Computed values

cubic Ag1 Cl6 I1 [Fm-3m, no. 225]; SevenNet-0 (machine-learned potential); bulk modulus B 27 GPa
tetragonal Nb1 Pt1 Rh2 [P4/mmm, no. 123]; GGA-PBEsol; bulk modulus B 285 GPa
hexagonal Al3 Nb2 Ni1 [P6_3/mmc, no. 194]; HSE06 hybrid DFT; bulk modulus B 170 GPa
monoclinic Pt3 S5 Te1 [Cm, no. 8]; rVV10; bulk modulus B 50 GPa
GaSBr [C2/m]; rVV10; bulk modulus B 20 GPa
orthorhombic GaVO4 (gallium vanadate) [Cmcm, no. 63]; GGA-PBEsol; bulk modulus B 103 GPa
Zr3NbPd2 [P4/mmm]; MACE-MPA-0 (machine-learned potential); bulk modulus B 121 GPa
RePt8 [I4/mmm]; GGA-PBEsol; bulk modulus B 298 GPa